We ran r²SCAN on PtPdRb4H4 (Cmmm, orthorhombic) and found that its enthalpy of formation is -0.33 eV/atom.
We ran RPA@r²SCAN on TaTi3C2N2 (P-6m2) and found that its enthalpy of formation is -1.13 eV/atom.
We ran PET-OMat-S (machine-learned potential) on WFe3V4 (Im-3m, cubic) and found that its enthalpy of formation is -0.09 eV/atom.
We ran BLYP on Mg2RuH6 (Fm-3m) and found that its enthalpy of formation is -0.31 eV/atom.